Crystal	Space group	System	Method	Conduction-band effective mass [mₑ]
gallium aluminum oxide (GaAlO₃)	R3m	+0.5% biaxial strain parallel to (0001)	PBE+D3(BJ)	0.30